Calculated properties

## Rh [Fm-3m], decohesion at a (111) layer of tungsten atoms substituting for rhodium, 1 W per 4 primitive in-plane unit cells (planar density 4.0 × 10¹⁴ cm⁻²), electrically neutral cell, fracture plane between layers initially 2.19 Å apart
r2SCAN+rVV10 on r2SCAN geometries results
remark: not checked against measurements; r2SCAN probably overstates the clean faces' magnetism
change in the rigid work of separation per W atom (from the pure crystal's): 0.77 eV
peak traction (in rigid separation, estimated at r2SCAN's peak opening): 40.0 GPa
relative change in the peak traction (from the pure crystal's, estimated at r2SCAN's peak opening): 7.8 %

## Mo [Im-3m], decohesion at a (100) layer of tungsten atoms substituting for molybdenum, 1 W per 4 primitive in-plane unit cells (planar density 2.52 × 10¹⁴ cm⁻²), electrically neutral cell, fracture plane between layers initially 1.58 Å apart
RPBE on rescaled r2SCAN geometries results
remark: not checked against measurements; may be of another magnetic state
change in the rigid work of separation per W atom (from the pure crystal's): 0.48 eV
peak traction (in rigid separation, estimated at r2SCAN's peak opening): 38.4 GPa
relative change in the peak traction (from the pure crystal's, estimated at r2SCAN's peak opening): 3.2 %